{"formula": "a (110) superlattice of perovskite SrTiO3 and BaZrO3", "case": "1 and 1 cation planes in turn, stress-free, space group Fmm2, pseudocubic axes a ≤ b", "xc": "PBEsol on r2SCAN+rVV10 geometries", "remark": "this method missed its lab check", "optical permittivity along a": 5.33, "optical permittivity along b": 5.33, "optical permittivity along c": 4.94}
{"formula": "NaCl-type SrO–BaO superlattice with (001) orientation", "case": "P4mm phase, stress-free 1/1 cation-layer sequence, a ≤ b along the pseudocubic axes", "xc": "LDA", "remark": "the same calculation in PBEsol on the r2SCAN+rVV10 structure missed its lab check", "optical permittivity along a": 4.17, "optical permittivity along b": 4.17, "optical permittivity along c": 4.12}
{"formula": "Ruddlesden-Popper Sr3Zr2O7", "case": "(001) film at -2% biaxial strain, space group Cmc21, the ideal Ruddlesden-Popper cell's axes a ≤ b", "xc": "PBEsol on r2SCAN+rVV10 geometries", "remark": "this method missed its lab check", "optical permittivity along a": 4.41, "optical permittivity along b": 4.41, "optical permittivity along c": 4.37}
{"formula": "(Ga, Mo) co-doped anatase TiO2 (2 Ga_Ti + 1 Mo_Ti in 16 f.u.)", "case": "lowest-energy configuration found, relaxed to zero stress, space group P-4m2, parent anatase axes with a ≤ b", "xc": "PBEsol on r2SCAN+rVV10 geometries", "remark": "this method missed its lab check", "optical permittivity along a": 6.54, "optical permittivity along b": 6.54, "optical permittivity along c": 6.06}
{"formula": "anatase TiO2 with 1 Al for Ti and 1 Sb for Ti in 8 formula units", "case": "lowest arrangement found, stress-free, space group P-42m, the ideal anatase cell's axes a ≤ b", "xc": "LDA", "remark": "the same calculation in PBEsol on the r2SCAN+rVV10 structure missed its lab check", "optical permittivity along a": 5.99, "optical permittivity along b": 5.99, "optical permittivity along c": 5.57}
{"formula": "perovskite BaSnO3", "case": "(110) film at +2% biaxial strain, space group Cmmm, pseudocubic axes a ≤ b", "xc": "PBEsol on r2SCAN+rVV10 geometries", "remark": "this method missed its lab check", "optical permittivity along a": 5.13, "optical permittivity along b": 5.13, "optical permittivity along c": 5.24}
{"formula": "anatase-type TiO2 with Ce occupying 2 of the Ti sites in 8 formula units", "case": "SG P-1, 1 SQS cell, unstressed, ideal-anatase axes a ≤ b", "xc": "LDA", "remark": "the same calculation in PBEsol on the r2SCAN+rVV10 structure missed its lab check; the anatase cell is partly reconstructed", "optical permittivity along a": 6.59, "optical permittivity along b": 7.14, "optical permittivity along c": 6.33}
{"formula": "rutile modification of TiO2", "case": "P42/mnm phase, (001) film epitaxially constrained to the IrO2 lattice, ideal rutile frame with a ≤ b", "xc": "LDA", "remark": "the same calculation in PBEsol on the r2SCAN+rVV10 structure missed its lab check", "optical permittivity along a": 7.68, "optical permittivity along b": 7.68, "optical permittivity along c": 8.70}
{"formula": "anatase TiO2 with 1 Al for Ti and 1 F for O in 16 formula units", "case": "lowest arrangement found, stress-free, space group Pm, the ideal anatase cell's axes a ≤ b", "xc": "PBEsol", "remark": "the same calculation in PBEsol on the r2SCAN+rVV10 structure missed its lab check", "optical permittivity along a": 6.41, "optical permittivity along b": 6.52, "optical permittivity along c": 5.92}
{"formula": "rutile TiO2", "case": "(111) film clamped to the lattice of WO2, space group C2/c, the ideal rutile cell's axes a ≤ b", "xc": "PBEsol on r2SCAN+rVV10 geometries", "remark": "this method missed its lab check", "optical permittivity along a": 6.30, "optical permittivity along b": 6.30, "optical permittivity along c": 8.12}
{"formula": "(100)-oriented TiO2/HfO2 superlattice in the rutile structure", "case": "alternating 2 and 2 cation planes, zero stress, space group Pc, ideal rutile axes", "xc": "LDA", "remark": "the same calculation in PBEsol on the r2SCAN+rVV10 structure missed its lab check", "optical permittivity along a": 5.68, "optical permittivity along b": 5.80, "optical permittivity along c": 6.19}
{"formula": "anatase-type TiO2 with Hf occupying 1 of the Ti sites in 8 formula units", "case": "(101) film at -2% biaxial strain, space group Cm, the ideal anatase cell's axes", "xc": "PBEsol on r2SCAN+rVV10 geometries", "remark": "this method missed its lab check", "optical permittivity along a": 6.26, "optical permittivity along b": 6.62, "optical permittivity along c": 5.83}
{"formula": "perovskite SrTiO3", "case": "(001) film clamped to the lattice of LaNiO3, space group I4cm, pseudocubic axes a ≤ b", "xc": "LDA", "remark": "the same calculation in PBEsol on the r2SCAN+rVV10 structure missed its lab check", "optical permittivity along a": 6.29, "optical permittivity along b": 6.29, "optical permittivity along c": 5.86}
{"formula": "perovskite-type CaHfO3", "case": "P21/m film in (001) orientation, strained +3% along both in-plane directions, a ≤ b in the pseudocubic basis", "xc": "PBEsol on r2SCAN+rVV10 geometries", "remark": "this method missed its lab check", "optical permittivity along a": 4.47, "optical permittivity along b": 4.43, "optical permittivity along c": 4.41}
{"formula": "(Ca, F) co-doped anatase TiO2 (1 Ca_Ti + 2 F_O in 16 f.u.)", "case": "lowest-energy configuration found, relaxed to zero stress, space group P-4m2, parent anatase axes with a ≤ b", "xc": "PBEsol", "remark": "the same calculation in PBEsol on the r2SCAN+rVV10 structure missed its lab check", "optical permittivity along a": 6.17, "optical permittivity along b": 6.17, "optical permittivity along c": 5.84}
{"formula": "rutile TiO2 supercell (8 formula units) with 1 Al substituting for Ti and 1 F for O", "case": "(001) film, biaxial strain ε = 0%, minimum-energy configuration among those sampled, Cm space group, ideal rutile coordinates with a ≤ b", "xc": "LDA", "remark": "the same calculation in PBEsol on the r2SCAN+rVV10 structure missed its lab check", "optical permittivity along a": 6.39, "optical permittivity along b": 6.39, "optical permittivity along c": 7.45}
{"formula": "perovskite-type NaTaO3", "case": "orthorhombic Pnma, fully relaxed, pseudocubic setting with a ≤ b ≤ c", "xc": "PBEsol on r2SCAN+rVV10 geometries", "remark": "this method missed its lab check", "optical permittivity along a": 5.30, "optical permittivity along b": 5.30, "optical permittivity along c": 5.28}
{"formula": "anatase-structured TiO2–SiO2 ordered as a (001) superlattice", "case": "alternating 2 and 2 cation layers, stress-free, space group P21/m, axes of the ideal anatase cell with a ≤ b", "xc": "PBEsol on r2SCAN+rVV10 geometries", "remark": "this method missed its lab check", "optical permittivity along a": 5.09, "optical permittivity along b": 4.91, "optical permittivity along c": 4.74}
{"formula": "perovskite SrTiO3 with 1 Ti replaced by Sc and 1 O by F in a supercell of 4 formula units", "case": "zero-stress geometry in P1, lowest-energy atomic arrangement found, axes chosen so that apc ≤ bpc ≤ cpc", "xc": "PBEsol on r2SCAN+rVV10 geometries", "remark": "this method missed its lab check", "optical permittivity along a": 5.52, "optical permittivity along b": 5.05, "optical permittivity along c": 5.45}
{"formula": "Ruddlesden-Popper Sr5Ti4O13", "case": "(001) film at +2% biaxial strain, space group Cmc21, the ideal Ruddlesden-Popper cell's axes a ≤ b", "xc": "PBEsol", "remark": "the same calculation in PBEsol on the r2SCAN+rVV10 structure missed its lab check", "optical permittivity along a": 5.46, "optical permittivity along b": 5.46, "optical permittivity along c": 5.55}
{"formula": "anatase TiO2 with 4 Si for Ti in 8 formula units", "case": "one quasi-random cell, stress-free, space group P2221, the ideal anatase cell's axes a ≤ b", "xc": "PBEsol", "remark": "the same calculation in PBEsol on the r2SCAN+rVV10 structure missed its lab check", "optical permittivity along a": 5.01, "optical permittivity along b": 5.01, "optical permittivity along c": 4.94}
{"formula": "perovskite-type SrTiO3", "case": "(110) film clamped to the lattice of BaSnO3, space group Cc, pseudocubic axes a ≤ b", "xc": "PBEsol on r2SCAN+rVV10 geometries", "remark": "this method missed its lab check", "optical permittivity along a": 5.46, "optical permittivity along b": 5.46, "optical permittivity along c": 5.09}
{"formula": "rutile modification of GeO2", "case": "stress-free, space group P42/mnm, the ideal rutile cell's axes a ≤ b", "xc": "r2SCAN+rVV10", "remark": "not checked against measurements; from finite fields, so perhaps 2-3% low", "optical permittivity along a": 3.83, "optical permittivity along b": 3.83, "optical permittivity along c": 4.17}
{"formula": "rutile cell of 8 TiO2 formula units in which germanium replaces 1 of the titanium atoms", "case": "stress-free, space group C2/m, the ideal rutile cell's axes a ≤ b", "xc": "PBEsol on r2SCAN+rVV10 geometries", "remark": "this method missed its lab check", "optical permittivity along a": 6.88, "optical permittivity along b": 6.88, "optical permittivity along c": 8.20}